Formula & Case & Functional & Remark & Result \\
\hline
Pca2_1 Hf$_{0.5}$Zr$_{0.5}$O$_2$(111) ferroelectric capacitor with Ir(111) electrodes under short-circuit boundary conditions & 6 cation planes thick, ordered alloy, fcc Ir strained to fit the film, abrupt single-domain model, polarization counted from cubic fluorite, with 1/2 O added for each outermost cation at its top interface, at the bottom electrode & RPBE on r²SCAN+rVV10 geometries & the same calculation in r2SCAN+rVV10 missed its lab check; includes any change in the interface's bonding & switching-induced shift of the electron injection barrier (P away from minus toward the electrode) -0.11 eV \\
a shorted capacitor of wurtzite AlN (0001) between Pt(111) electrodes & 8 cation planes thick, fcc Pt strained to fit the film, abrupt single-domain model, with 1 N added for each outermost cation at its top interface, at the bottom electrode & TASK on r²SCAN+rVV10 geometries & the same calculation in r2SCAN+rVV10 missed its lab check; an electrode reconstructed; includes any change in the interface's bonding & switching-induced shift of the electron injection barrier (P away from minus toward the electrode) -0.13 eV \\
W/o-Hf$_{0.5}$Zr$_{0.5}$O$_2$/W stack in short circuit ((001)-oriented Pca2_1 film, (110)-oriented metal) & 8 cation planes thick, ordered alloy, bcc W strained to fit the film, abrupt single-domain model, polarization counted from cubic fluorite, with 1/2 F added for each outermost cation at its top interface, at the top electrode & PBEsol with a finer k-mesh on r²SCAN+rVV10 geometries & the same calculation in r2SCAN+rVV10 missed its lab check; includes any change in the interface's bonding & switching-induced shift of the electron injection barrier (P away from minus toward the electrode) -0.74 eV \\
wurtzite Al$_{0.67}$Sc$_{0.33}$N(0001) capacitor with short-circuited Mo(110) electrodes & 8 cation planes thick, ordered alloy with zigzag chains of the rarer cation, bcc Mo strained to fit the film, abrupt single-domain model, with 1/3 N added for each outermost cation at its top interface, at the top electrode & r²SCAN+rVV10 & this method missed its lab check; an electrode reconstructed; includes any change in the interface's bonding & switching-induced shift of the electron injection barrier (P away from minus toward the electrode) -0.39 eV; λ$_{eff}$ -0.016 angstrom \\
a shorted capacitor of wurtzite ZnO (0001) between N-ended ZrN(111) electrodes & 8 cation planes thick, rock-salt ZrN strained to fit the film, abrupt single-domain model & LDA on r²SCAN+rVV10 geometries & the same calculation in r2SCAN+rVV10 missed its lab check; carriers spilled into the film in r2SCAN+rVV10, so barriers and fields reflect a pinned band edge, not the interface; includes any change in the interface's bonding & switching-induced shift of the electron injection barrier (P away from minus toward the electrode) 1.20 eV \\
a shorted capacitor of wurtzite Al0.67Sc0.33N (0001) between Ti-ended TiN(111) electrodes & 8 cation planes thick, ordered alloy with zigzag chains of the rarer cation, rock-salt TiN strained to fit the film, single domain, with Y in place of all the outermost cations at its top interface, at the bottom electrode & TASK on r²SCAN+rVV10 geometries & the same calculation in r2SCAN+rVV10 missed its lab check; the electrode is strained by up to 5.6%; an interface reacted; carriers spilled into the film in r2SCAN+rVV10, so barriers and fields reflect a pinned band edge, not the interface; includes any change in the interface's bonding & switching-induced shift of the electron injection barrier (P away from minus toward the electrode) -1.23 eV \\
orthorhombic (Pca2_1) HfO$_2$(001) ferroelectric capacitor with V-terminated VN(111) electrodes at zero bias & t$_{FE}$ = 8 cation layers, B1-VN strained to the FE lattice, abrupt monodomain model, P vs. cubic fluorite & r²SCAN+rVV10 & this method missed its lab check; includes any change in the interface's bonding & switching-induced shift of the electron injection barrier (P away from minus toward the electrode) -0.51 eV; λ$_{eff}$ -0.038 angstrom \\
a shorted capacitor of polar (Pca21) Hf0.5Zr0.5O2 (111) between Pt(111) electrodes & 6 cation planes thick, ordered alloy, fcc Pt strained to fit the film, abrupt single-domain model, polarization counted from cubic fluorite, with 1/2 N added for each outermost cation at its top interface, at the top electrode & LDA on r²SCAN+rVV10 geometries & the same calculation in r2SCAN+rVV10 missed its lab check; an electrode reconstructed; includes any change in the interface's bonding & switching-induced shift of the electron injection barrier (P away from minus toward the electrode) 0.69 eV \\
CoSi$_2$(001)/Pca2_1-Hf$_{0.5}$Zr$_{0.5}$O$_2$(001)/CoSi$_2$(001) junction in short circuit with Si termination of both electrodes & 8 cation planes thick, ordered alloy, fluorite-type CoSi2 strained to fit the film, abrupt single-domain model, polarization counted from cubic fluorite, with 1 O removed for each outermost cation at its top interface, at the bottom electrode & PBEsol with a finer k-mesh on r²SCAN+rVV10 geometries & the same calculation in r2SCAN+rVV10 missed its lab check; the electrode is strained by up to 5.1%; electrons in the film probably pin an interface's barrier; includes any change in the interface's bonding & switching-induced shift of the electron injection barrier (P away from minus toward the electrode) -0.34 eV \\
a shorted capacitor of polar (Pca21) Hf0.5Zr0.5O2 (001) between N-ended TiN(111) electrodes & 8 cation planes thick, ordered alloy, rock-salt TiN strained to fit the film, abrupt single-domain model, polarization counted from cubic fluorite, with 1/2 O added and 1/2 H added for each outermost cation at its top interface, at the bottom electrode & TASK on r²SCAN+rVV10 geometries & the same calculation in r2SCAN+rVV10 missed its lab check; an electrode reconstructed; includes any change in the interface's bonding & switching-induced shift of the electron injection barrier (P away from minus toward the electrode) -2.41 eV \\
Mo/o-Hf$_{0.5}$Zr$_{0.5}$O$_2$/Mo stack in short circuit ((001)-oriented Pca2_1 film, (110)-oriented metal) & 8-cation-plane ordered alloy film, ε$_{biaxial}$ = -1%, Mo (bcc) strained to match, abrupt contacts, single-domain state, P vs. cubic fluorite & PBEsol with a finer k-mesh on r²SCAN+rVV10 geometries & the same calculation in r2SCAN+rVV10 missed its lab check; includes any change in the interface's bonding & switching-induced shift of the electron injection barrier (P away from minus toward the electrode) -0.20 eV \\
tetragonal P4mm KNbO$_3$(001) ferroelectric capacitor with Fe(001) electrodes under short-circuit boundary conditions & abrupt interfaces, bcc Fe metal strained to match a single-domain, KO-terminated film of 17 cation planes & r²SCAN+rVV10 & this method missed its lab check; sensitive to the k-mesh; carriers spilled into the film in r2SCAN+rVV10, so barriers and fields reflect a pinned band edge, not the interface; includes any change in the interface's bonding & switching-induced shift of the electron injection barrier (P away from minus toward the electrode) 0.85 eV; λ$_{eff}$ 0.168 angstrom \\
HfN(110)/w-AlN(0001)/HfN(110) heterostructure under short-circuit boundary conditions & film: 8 cation layers, single domain, electrodes: cubic (B1) HfN strained to film, interfaces: abrupt & LDA on r²SCAN+rVV10 geometries & the same calculation in r2SCAN+rVV10 missed its lab check; includes any change in the interface's bonding & switching-induced shift of the electron injection barrier (P away from minus toward the electrode) 1.02 eV \\
a shorted capacitor of wurtzite Al0.86Sc0.14N (0001) between N-ended TaN(111) electrodes & 8 cation planes thick, ordered alloy with zigzag chains of the rarer cation, rock-salt TaN strained to fit the film, abrupt single-domain model & TASK on r²SCAN+rVV10 geometries & the same calculation in r2SCAN+rVV10 missed its lab check; an electrode reconstructed; includes any change in the interface's bonding & switching-induced shift of the electron injection barrier (P away from minus toward the electrode) 0.00 eV \\
a shorted capacitor of polar (Pca21) HfO2 (001) between Zr-ended ZrN(111) electrodes & 8 cation planes thick, rock-salt ZrN strained to fit the film, abrupt single-domain model, polarization counted from cubic fluorite & PBEsol with a finer k-mesh on r²SCAN+rVV10 geometries & the same calculation in r2SCAN+rVV10 missed its lab check; the electrode is strained by up to 6.9%; includes any change in the interface's bonding & switching-induced shift of the electron injection barrier (P away from minus toward the electrode) 0.37 eV \\
a shorted capacitor of wurtzite Al0.86B0.14N (0001) between Nb-ended NbN(111) electrodes & 8 cation planes thick, ordered alloy with zigzag chains of the rarer cation, rock-salt NbN strained to fit the film, single domain & RPBE on r²SCAN+rVV10 geometries & the same calculation in r2SCAN+rVV10 missed its lab check; an electrode reconstructed; an interface reacted; includes any change in the interface's bonding & switching-induced shift of the electron injection barrier (P away from minus toward the electrode) -0.41 eV \\
slab of hexagonal wurtzite Ga$_{0.67}$Sc$_{0.33}$N(0001) in contact on both sides with the B-terminated surface of short-circuited ZrB$_2$(0001) electrodes & monodomain layer 8 cation planes thick, lower-fraction cation ordered into zigzag chains, abrupt junctions, ZrB$_2$ (AlB$_2$ prototype) strained to be commensurate with the layer & LDA on r²SCAN+rVV10 geometries & the same calculation in r2SCAN+rVV10 missed its lab check; includes any change in the interface's bonding & switching-induced shift of the electron injection barrier (P away from minus toward the electrode) -0.86 eV \\
wurtzite Al$_{0.67}$Sc$_{0.33}$N(0001) capacitor with short-circuited Nb(111) electrodes & 8 cation monolayers, alloy ordered with zigzag chains of the minor cation, misfit taken up by straining the bcc Nb, atomically abrupt interfaces, no domain walls & PBEsol on r²SCAN+rVV10 geometries & the same calculation in r2SCAN+rVV10 missed its lab check; the electrode is strained by up to 5.3%; includes any change in the interface's bonding & switching-induced shift of the electron injection barrier (P away from minus toward the electrode) 0.22 eV \\
orthorhombic (Pca2_1) Hf$_{0.5}$Zr$_{0.5}$O$_2$(001) ferroelectric capacitor with Ta-terminated TaN(111) electrodes at zero bias & 8 cation planes thick, ordered alloy, rock-salt TaN strained to fit the film, abrupt single-domain model, polarization counted from cubic fluorite, with 1/2 N added for each outermost cation at its top interface, at the top electrode & PBEsol with a finer k-mesh on r²SCAN+rVV10 geometries & the same calculation in r2SCAN+rVV10 missed its lab check; an electrode reconstructed; includes any change in the interface's bonding & switching-induced shift of the electron injection barrier (P away from minus toward the electrode) 0.11 eV \\
a shorted capacitor of polar (Pca21) ZrO2 (111) between Ru(0001) electrodes & 6 cation planes thick, hcp Ru strained to fit the film, abrupt single-domain model, polarization counted from cubic fluorite, with 1/2 O added for each outermost cation at its top interface, at the bottom electrode & PBEsol with a finer k-mesh on r²SCAN+rVV10 geometries & the same calculation in r2SCAN+rVV10 missed its lab check; includes any change in the interface's bonding & switching-induced shift of the electron injection barrier (P away from minus toward the electrode) -0.18 eV \\
a shorted capacitor of tetragonal (P4mm) PbZr0.5Ti0.5O3 (001) between TiN(001) electrodes & 17 cation planes thick, ending in PbO, ordered alloy, rock-salt TiN strained to fit the film, abrupt single-domain model & TASK on r²SCAN+rVV10 geometries & the same calculation in r2SCAN+rVV10 missed its lab check; the electrode is strained by up to 5.5%; sensitive to spin; a band edge is near the Fermi level in r2SCAN+rVV10, so carriers may spill into the film; electrons in the film probably pin an interface's barrier; includes any change in the interface's bonding & switching-induced shift of the electron injection barrier (P away from minus toward the electrode) -0.80 eV \\
CoSi$_2$(001)/Pca2_1-HfO$_2$(001)/CoSi$_2$(001) junction in short circuit with Co termination of both electrodes & t$_{FE}$ = 8 cation layers, CoSi$_2$ (fluorite type) strained to match the FE, single domain, abrupt electrode/FE interfaces, P = 0 for cubic fluorite & r²SCAN+rVV10 & this method missed its lab check; the electrode is strained by up to 5.6%; includes any change in the interface's bonding & switching-induced shift of the electron injection barrier (P away from minus toward the electrode) -1.65 eV; λ$_{eff}$ -0.102 angstrom \\
shorted capacitor of wurtzite Al0.67Sc0.33N (0001) on Pt(111) and under W-ended WN(0001) & 8 cation planes thick, ordered alloy with zigzag chains of the rarer cation, fcc Pt and NiAs-type WN strained to fit the film, abrupt single-domain model, at the bottom electrode & LDA on r²SCAN+rVV10 geometries & the same calculation in r2SCAN+rVV10 missed its lab check; includes any change in the interface's bonding & switching-induced shift of the electron injection barrier (P away from minus toward the electrode) -0.39 eV \\
shorted capacitor of wurtzite AlN (0001) on Pt(111) and under Ti-ended TiN(111) & 8 cation planes thick, fcc Pt and rock-salt TiN strained to fit the film, abrupt single-domain model, at the top electrode & LDA on r²SCAN+rVV10 geometries & the same calculation in r2SCAN+rVV10 missed its lab check; an electrode reconstructed; includes any change in the interface's bonding & switching-induced shift of the electron injection barrier (P away from minus toward the electrode) -0.29 eV \\